CsRb2S2Se2Ta in Fmm2, No. 42 / MACE-MPA-0 (machine-learned potential) / G_Hill 5.99 GPa / modulus of elasticity (Hill average) 15.79 GPa / maximum phonon frequency at Γ (simulation cell) 410.7 cm-1 / mixing enthalpy with respect to Fmm2 Rb3TaS2Se2 and Fmm2 Cs3TaS2Se2 -3.840 meV/atom / Poisson's ratio (Hill) 0.319 / speed of sound (longitudinal, polycrystalline) 2.378 km s⁻¹
Sc2Ta5VRu8 in I4/mmm / PET-OMat-S (machine-learned potential) / G_Hill 78.34 GPa / modulus of elasticity (Hill average) 209.8 GPa / maximum phonon frequency at Γ (simulation cell) 283.1 cm-1 / mixing enthalpy with respect to P4/mmm ScV3Ru4 and P4/mmm ScTa3Ru4 -2.651 meV/atom / Poisson's ratio (Hill) 0.339 / speed of sound (longitudinal, polycrystalline) 5.131 km s⁻¹
TaMoO4 in I41md / DFT (PBEsol) / G_Hill 104.8 GPa / modulus of elasticity (Hill average) 278.6 GPa / single-crystal elastic constant C11 527.7 GPa / single-crystal elastic constant C12 106.0 GPa / single-crystal elastic constant C13 200.0 GPa / single-crystal elastic constant C33 377.1 GPa
CrLiSe2 in R-3m, No. 166 / DFT (PBEsol) / G_Hill 33.14 GPa / modulus of elasticity (Hill average) 82.93 GPa / single-crystal elastic constant C11 123.4 GPa / single-crystal elastic constant C12 34.75 GPa / single-crystal elastic constant C13 30.97 GPa / single-crystal elastic constant C33 74.76 GPa
Mo2N6TaW3 in P3m1, No. 156 / SevenNet-0 (machine-learned potential) / G_Hill 33.91 GPa / modulus of elasticity (Hill average) 97.35 GPa / single-crystal elastic constant C11 304.0 GPa / single-crystal elastic constant C12 197.2 GPa / single-crystal elastic constant C13 201.9 GPa / single-crystal elastic constant C33 515.9 GPa
Hf3C in P6322 / SevenNet-l3i5 (machine-learned potential) / G_Hill 39.15 GPa / modulus of elasticity (Hill average) 104.7 GPa / single-crystal elastic constant C11 153.2 GPa / single-crystal elastic constant C12 78.76 GPa / single-crystal elastic constant C13 86.09 GPa / single-crystal elastic constant C33 157.2 GPa
As3BiCe2Li6 in Cm, No. 8 / PET-OMat-S (machine-learned potential) / G_Hill 35.01 GPa / modulus of elasticity (Hill average) 83.15 GPa / maximum phonon frequency at Γ (simulation cell) 429.7 cm-1 / mixing enthalpy with respect to P-3m1 Li3CeAs2 and P-3m1 Li3CeBi2 22.58 meV/atom / Poisson's ratio (Hill) 0.187 / speed of sound (longitudinal, polycrystalline) 4.162 km s⁻¹
Cu4Si2Y3 in C2/m, No. 12 / PET-OMat-S (machine-learned potential) / G_Hill 43.72 GPa / modulus of elasticity (Hill average) 112.4 GPa / Poisson's ratio (Hill) 0.285 / speed of sound (longitudinal, polycrystalline) 5.036 km s⁻¹ / S-wave velocity of the polycrystalline material 2.760 km s⁻¹ / θD from the mean sound velocity 346.1 K
Tl3Sb2AsTe6 in C2/m / DFT (PBEsol) (remark: doubtful: it relaxed to a cell whose proportions differ from the given one's by over 8%) / G_Hill 21.88 GPa / modulus of elasticity (Hill average) 54.93 GPa / maximum phonon frequency at Γ (simulation cell) 142.0 cm-1 / mixing enthalpy with respect to R-3m TlAsTe2 and R-3m TlSbTe2 4.275 meV/atom / Poisson's ratio (Hill) 0.255 / speed of sound (longitudinal, polycrystalline) 2.985 km s⁻¹
Cr5V3 in Im-3m, No. 229 / MACE-MPA-0 (machine-learned potential) / G_Hill 98.82 GPa / modulus of elasticity (Hill average) 260.9 GPa / single-crystal elastic constant C11 457.9 GPa / single-crystal elastic constant C12 133.1 GPa / single-crystal elastic constant C44 70.02 GPa / maximum phonon frequency at Γ (simulation cell) 335.2 cm-1
FeSeS in P21/c / PET-OMat-S (machine-learned potential) / G_Hill 104.2 GPa / modulus of elasticity (Hill average) 248.2 GPa / Poisson's ratio (Hill) 0.191 / speed of sound (longitudinal, polycrystalline) 6.671 km s⁻¹ / S-wave velocity of the polycrystalline material 4.123 km s⁻¹ / θD from the mean sound velocity 548.1 K
AlMoW4 in C2/m, No. 12 / EAM (force field) / G_Hill 110.8 GPa / modulus of elasticity (Hill average) 288.5 GPa / maximum phonon frequency at Γ (simulation cell) 318.1 cm-1 / mixing enthalpy with respect to C2/m Mo5Al and C2/m W5Al 15.90 meV/atom / Poisson's ratio (Hill) 0.302 / speed of sound (longitudinal, polycrystalline) 5.166 km s⁻¹
Ge7La4Ni6Pt2Si in I-42m, No. 121 / SevenNet-0 (machine-learned potential) / G_Hill 28.61 GPa / modulus of elasticity (Hill average) 79.38 GPa / maximum phonon frequency at Γ (simulation cell) 292.6 cm-1 / mixing enthalpy with respect to P-4m2 La2Ni3PtGe4 and P-4m2 La2Ni3PtSi4 3.812 meV/atom / Poisson's ratio (Hill) 0.387 / speed of sound (longitudinal, polycrystalline) 4.258 km s⁻¹
AgBa2Sb4Zn3 in P-4m2, No. 115 / DFT (r2SCAN) / G_Hill 20.46 GPa / modulus of elasticity (Hill average) 54.16 GPa / single-crystal elastic constant C11 73.81 GPa / single-crystal elastic constant C12 49.04 GPa / single-crystal elastic constant C13 32.29 GPa / single-crystal elastic constant C33 86.38 GPa
Mo6Ta5Zr in Immm, No. 71 / EAM (force field) / G_Hill 81.32 GPa / modulus of elasticity (Hill average) 216.1 GPa / Poisson's ratio (Hill) 0.329 / speed of sound (longitudinal, polycrystalline) 4.993 km s⁻¹ / S-wave velocity of the polycrystalline material 2.521 km s⁻¹ / θD from the mean sound velocity 327.3 K
SeTeZn2 in P4mm, No. 99 / rVV10 / G_Hill 15.28 GPa / modulus of elasticity (Hill average) 38.35 GPa / mixing enthalpy with respect to P4/nmm ZnTe and P4/nmm ZnSe 10.33 meV/atom / Poisson's ratio (Hill) 0.255